Computed values

Compound, Space group, Case, Functional, Remark, Result
defect-free Si-O bonding site near the interface of an a-SiO₂ film on a-InGaZnO₄ (model 2), -, "2.1 Å into the amorphous SiO2 from interface 1, total charge 0, reaction: Si-O + H2 → Si-H + H-O", r2SCAN+rVV10 + transition-state theory with a kT/h prefactor, one path at one site in one model; may include a change elsewhere in the stack; the reactants have a lower arrangement; not checked against measurements, log10(k_f/s⁻¹) with zero-point energy correction at 125 °C -19.8; log10(k_f/s⁻¹) with zero-point energy correction at 400 °C -6.2
"bare Ge(100), with buckled dimers (p(2×2))", -, "reaction MoO2Cl* → MoO2* + Cl* (further dissociation; following MoO2Cl2 → MoO2Cl* + Cl*; the grafted Mo is bonded to three Ge of the surface), 1.28 nm² cell", rev-vdW-DF2//r2SCAN+rVV10, not checked against measurements, "reaction energy, E(products) − E(reactants) 0.75 eV"
cubic MgO (magnesium oxide), #225, "cleavage along the (311) plane, split across an interplanar gap of 0.63 Å, exposing oxygen on one face and magnesium on the opposite face", r²SCAN, -, rigid decohesion energy at an opening of 0.15 Å 0.170 J m-2; rigid decohesion energy at an opening of 0.3 Å 0.576 J m-2; rigid decohesion energy at an opening of 0.45 Å 1.111 J m-2; rigid decohesion energy at an opening of 0.6 Å 1.713 J m-2; rigid decohesion energy at an opening of 0.8 Å 2.554 J m-2; rigid decohesion energy at an opening of 1.05 Å 3.596 J m-2
second transition state in the aqueous cleavage of the Si-N bond of Si(NH2)3-N(SiH3)2 (a cluster model of silicon nitride) by NH2OH (by its O), -, "3 further explicit waters, etchant at 1 mol/L, associative path; at this point: H transfer", B3LYP-D4/C-PCM, -, Si–N_LG distance (LG: leaving group) 1.772 angstrom; imaginary frequency magnitude 981 cm^-1
ligand-exchange pathway from SiCl(CH₃)₃ + BH₃ to SiH(CH₃)₃ + BH₂Cl in the gas phase, -, -, ωB97M-V//ωB97X-D3(BJ), not checked against measurements, heat of reaction ΔH at 298 K 17.1 kJ/mol; reaction free energy ΔG at 100 °C and 1 bar 11.4 kJ/mol; reaction free energy ΔG at 200 °C and 1 bar 10.1 kJ/mol; reaction free energy ΔG at 300 °C and 1 bar 8.8 kJ/mol; reaction free energy ΔG at 400 °C and 1 bar 7.6 kJ/mol
clean Mo(110) surface, -, "reaction MoCp2H2 → MoH(C5H5)2* + H* (MoCp2H2 = bis(cyclopentadienyl)dihydridomolybdenum), 1.12 nm² periodic slab model", rev-vdW-DF2//r2SCAN+rVV10, not checked against measurements; the product isn't quite the equation's, "ΔE, separated reactants → adsorbed products -3.92 eV"
elementary step CHNH₂* → NH₂* + CH* on TiN(100) with mixed N/Ti termination, -, -, rev-vdW-DF2, this method missed its lab check, activation barrier relative to the adsorbed reactant 0.97 eV
rs-GaN with 25 cation% Sc, -, "fully relaxed, single Ga₃₆Sc₁₂N₄₈ SQS", HSE06 on r2SCAN+rVV10 geometries, the same calculation in r2SCAN+rVV10 missed its lab check, energy relative to the wurtzite phase 520.8 meV per formula unit
reaction of [Mn(H₂O)₆]³⁺ with HO₂⁻ in water to give [Mn(HO₂)(H₂O)₅]²⁺ and H₂O, -, "ligand, in any protonation state: peroxide", PBE0-D3(BJ)/SMD//B3LYP-D4 with no outer waters, the same calculation in ωB97M-V/SMD missed its lab check; the method's mean absolute error on like measurements is 8.8 log units; spin-contaminated, decadic logarithm of the complexation constant at 25 °C 34.8
one Mo atom on free-standing pristine monolayer 1H-MoS2, -, at the transition state for passing through, r2SCAN+rVV10, the saddle is unconfirmed, normal distance to the central plane of the 2D layer 0.02 angstrom; Bader partial charge of molybdenum 1.09 e; Hirshfeld-partitioned spin magnetization on Mo 0.04 μ_B; M_tot 2 μ_B; nearest-neighbor Mo-Mo distance 2.39 angstrom; closest Mo–S distance 2.40 angstrom
"Si(111) capped by a monolayer of H, one on each topmost Si", -, "etch step I2(g) → I (on its neighbour I) + I (on the site's own Ge), with the surface's Ge-I parted, which frees I2 (the first reaction of I2 near the Ge-Si back bond of (*Si)GeI3), in-plane supercell area: 1.15 nm2", transition-state theory on r2SCAN+rVV10, this method missed its lab check on barriers; another bond may react more easily, "log10 of the rate in s⁻¹ at which a free site reacts over the barrier with the gas at 1 Torr, 25 °C -6.6; log10 of the rate in s⁻¹ at which a free site reacts over the barrier with the gas at 1 Torr, 250 °C -2.9; log10 of the rate in s⁻¹ at which a free site reacts over the barrier with the gas at 1 Torr, 600 °C -0.7; lg(k/s⁻¹) at 25 °C, reactant already adsorbed -5.0; lg(k/s⁻¹) at 250 °C, reactant already adsorbed 2.6; lg(k/s⁻¹) at 600 °C, reactant already adsorbed 6.6"
clean Ru(0001) surface, -, "surface Ru atom (bonded to H and 9 Ru, and to C of the adsorbate; level with the adsorbate-free surface's top heavy atom; one of 2 alike) beside the adsorbed product of the step Et* → CH2=CH2* + H* (earlier: Et is adsorbed alone), adsorbed at a surface density of 0.99 × 10¹⁴ per cm²", r2SCAN ΔSCF on r2SCAN+rVV10 geometries, the product may have lower forms, "Ru 3d5/2 BE (vs. E_F, one-point calibration to experiment) 279.77 eV; Ru 3d5/2 core-level shift with respect to the substrate line -0.22 eV; initial-state component of the Ru 3d5/2 binding energy shift with respect to the substrate line -0.20 eV; final-state contribution to the Ru 3d5/2 core-level shift relative to the substrate peak -0.02 eV"
amorphous InGaZnO4 (cooled at 3 K/ps), -, "In atom (bonded to 6 O; 3.96 Å from the defect) at an O vacancy (charge +2; the missing O was bonded to 2 Ga and 2 Zn; nearest metals Ga at 2.1 Å, Zn at 2.2 Å, Zn at 2.3 Å, Ga at 2.3 Å and In at 3.4 Å)", LAK on r2SCAN geometries, "such values missed their lab check, which had only other elements; a learned potential made the glass; the sign means little, as η is near 1", ¹¹⁵In NQCC (C_Q) 160 MHz
L12 Rh₃Nb, -, -, r2SCAN + Boltzmann transport, this method missed its lab check, "electron mean free path λ at 295 K, from the ρλ product and the phonon-limited resistivity 11.2 nm; current-weighted electron MFP at 295 K 13.3 nm"
P42/nmc-phase HfO₂ (tetragonal), -, "on a (101) polar-phase template at 0% epitaxial strain, each phase in its own minimum-energy orientation", r2SCAN+rVV10, not checked against measurements, tr(ε_∞)/3 4.77
amorphous Al2O3 with 7.2 OH per nm², -, "Zn atom (in C2H5Zn; bonded to C, and to 3 O of the surface) of reacted ZnEt2 (split into C2H5Zn (on O) and C2H5 (on Al)), coverage 0.45 per nm²", PBEsol ΔSCF on r2SCAN+rVV10 geometries, "its lab check passed, but had no case like this; one small patch, and a learned potential made the glass; the surface is metastable, as it has a lower form; its calibration, in a metal, may not carry over; other products may be lower", Zn 2p3/2 core-electron binding energy (CEBE) from the adsorbate-free substrate's vacuum level on a scale anchored to one measured line 1026.64 eV
gaseous tris(dimethylamido)gallium (Ga(NMe2)3), -, "N atom (bonded to 2 C and Ga; one of 3 alike), gas phase, single molecule", HSE06 ΔSCF on r2SCAN+rVV10 geometries, "its lab check passed, but lacked some of these elements", "N 1s CEBE (vs. vacuum, calibrated to one measured line) 403.57 eV; XPS chemical shift of N 1s vs. N bonded to 3 H in NH₃(g) -1.95 eV"
gas-phase reaction GaH2(NEt2) → GaH + HNEt2, -, -, transition-state theory on r2SCAN-D4//PBE0-D3(BJ), not checked against measurements, log10[k∞(200 °C)/s⁻¹] -11.4; log10[k∞(300 °C)/s⁻¹] -7.1; log10[k∞(400 °C)/s⁻¹] -4.0
adsorbed CH₃C(CH₂)CH₃ on Si-terminated tetragonal MoSi₂(112), -, -, r2SCAN+rVV10//rev-vdW-DF2, the same calculation in rev-vdW-DF2 missed its lab check, "adsorption energy, with more negative values meaning stronger binding -1.34 eV; reaction energy of formation from gaseous CH₄ and gaseous H₂ 2.37 eV"
tetragonal intermetallic Al₃Nb, #139, "Nb randomly substituted for Al, D0₂₂ structure, 6.2 defects per 100 lattice sites, i.e. 8% of the Al sublattice", GGA-PBEsol, -, "r.m.s. atomic displacement √⟨u²⟩ relative to the lattice sites 0.06 angstrom; largest principal strain against the perfect crystal at equal volume (in any cell, uncertain by up to 2 points) 0.9 %"
α-quartz SiO2, P3221, "Hf on Si's site next to interstitial O, charge 0, C1 symmetry", r²SCAN, -, d(O–O) at the defect 1.522 angstrom; total magnetic moment (spin contribution) 0 μ_B
Σ9 (114)[1-10] symmetric tilt grain boundary in bcc Ta, -, -, PBEsol with spin–orbit coupling + Landauer transport, the same calculation in r2SCAN missed its lab check; may include another fault beside the boundary; may depend on the cell's size, ASR (area-specific resistance) 1.19 fΩ m²; average reflection probability R 68.2 %; areal Landauer conductance 0.5718 ×10¹⁵ S/m²
diamond (C), -, "substitutional scandium (ScC), net charge -1 per defect, number density 1 x 10^20/cm^3, scattering by free charge carriers excluded", HSE06 (partly with r2SCAN force constants) + T-matrix and Boltzmann transport, "the same calculation in r2SCAN missed its lab check on dopants that give free carriers; may not be converged in the phonon mesh; from a small supercell, whose images affect the defect strongly", phonon thermal conductivity at 200 K 679 W/m·K; phonon thermal conductivity at 400 K 461 W/m·K; phonon thermal conductivity at 600 K 417 W/m·K
tetragonal intermetallic CuAl₂, #140, "freestanding NW (wire axis ∥ [100], D = 1 nm), wire stoichiometry Al₂₂Cu₁₁, 33 atoms in the 1D unit cell, temperature 300 K, axial current flow", PBEsol on rescaled r2SCAN geometries, not checked against measurements; partly reconstructed from the ideal cut, ballistic conductance at E − E_F = -0.2 eV 5.96 G₀; ballistic conductance at E − E_F = -0.1 eV 5.70 G₀; ballistic conductance at E − E_F = +0.1 eV 4.25 G₀; ballistic conductance at E − E_F = +0.2 eV 3.91 G₀